Computed values

Within DFT-PBEsol, a neutral U-on-Ni antisite in UNi4Al in F-43m (24-atom cell) is found to have a density of states within about 0.4 eV of the Fermi level of 1.349 states/eV per atom.
Within DFT-PBEsol, Zn substituting for Mg in Mg3La3Au2In in P31m (1 in 9) is found to have a density of states within about 0.4 eV of the Fermi level of 0.732 states/eV per atom.
AgTeF₆ in No. 163 was studied in HISS (remark: doubtful: this method may have relaxed the cell to another structure than the given one), where its density of states within about 0.4 eV of the Fermi level equals 0.216 states/eV per atom.
Pt substituting for Mn in AgCu2MnSe4 in I-42m (1 in 4) was studied in SOGGA11, where its density of states within about 0.4 eV of the Fermi level equals 0.663 states/eV per atom, its spin polarisation near the Fermi level equals 22.20 %, its net spin moment of the cell equals 8.089 μB and its largest spin moment on one atom equals 3.474 μB.